Calculated properties

crystal	space group	method	remark	bulk over shear modulus	longitudinal sound speed [km/s]	transverse sound speed [km/s]	mean sound speed [km/s]	Debye temperature [K]	minimum lattice thermal conductivity [W/(m K)]
ZnCo4Fe	Cmmm, orthorhombic	r²SCAN	metallic, and in good metals electrons carry most of the heat	2.09	5.80	3.13	3.50	463	1.3
CaPt2O4	P42/mmc	r²SCAN	metallic, and in good metals electrons carry most of the heat	2.06	4.15	2.25	2.51	316	0.86